First-principles data

| Compound | System | Method | Remark | Result |
|---|---|---|---|---|
| the reaction Si(CH3)3(N(C(CH3)(NCH3))(CH3))* → Me-amd* + Si(CH3)3* on Ru(0001) | Me-amd: N,N'-dimethylacetamidinate | harmonic transition-state theory on optB88-vdW//rev-vdW-DF2 | the same calculation in rev-vdW-DF2 missed its lab check on barriers | decadic logarithm of the forward rate coefficient in s⁻¹ at 200 °C 3.4; decadic logarithm of the forward rate coefficient in s⁻¹ at 300 °C 5.0; decadic logarithm of the forward rate coefficient in s⁻¹ at 400 °C 6.1; log10 kb (s⁻¹ per site, unit coverages) at 300 °C -3.2; log10 of the reaction probability per gas-surface collision at 300 °C 0.0 |
| the reaction H2* + F* → HF* + H* on Mo(321) | - | harmonic transition-state theory on r2SCAN+rVV10//rev-vdW-DF2 | the same calculation in rev-vdW-DF2 missed its lab check on barriers | log10 of the forward rate constant in site⁻¹ s⁻¹ at 200 °C and unit coverages -3.1; log10 of the forward rate constant in site⁻¹ s⁻¹ at 300 °C and unit coverages -0.3; log10 of the forward rate constant in site⁻¹ s⁻¹ at 400 °C and unit coverages 1.6; log10 kb (s⁻¹ per site, unit coverages) at 300 °C 9.5 |
| loss of one O atom from adsorbed CCHCHCCHC(C)O to the Rh(211) surface, leaving CCHCHCCHCC* and O* | - | harmonic transition-state theory on r2SCAN+rVV10//rev-vdW-DF2 | the same calculation in rev-vdW-DF2 missed its lab check on barriers; the slab's lower magnetic state isn't used | decadic logarithm of the forward rate coefficient in s⁻¹ at 200 °C 3.9; decadic logarithm of the forward rate coefficient in s⁻¹ at 300 °C 5.6; decadic logarithm of the forward rate coefficient in s⁻¹ at 400 °C 6.8; log10 kb (s⁻¹ per site, unit coverages) at 300 °C 2.4 |